gallium nitride (GaN), Hg atom occupying a Ga lattice site (Hg(Ga)), charge 0, spin 1/2, about Cs symmetry, nucleus: Ga with 4 N at 1.94 to 1.95 Å, 1.95 Å from the atom with the most spin by HSE06 (remark: the isotropic part lacks core polarization) → gallium-69 hyperfine parameter along the principal axis of weakest coupling -75.5 MHz, gallium-69 hyperfine parameter along the principal axis of second-strongest coupling -80.7 MHz, ⁶⁹Ga A-tensor eigenvalue of largest magnitude -82.7 MHz